- BaRh6As4 [P-6m2]: DFT-r2SCAN N(E_F) 0.49 per eV per atom
- orthorhombic Y2PdSn [Amm2]: DFT-r2SCAN N(E_F) 0.48 per eV per atom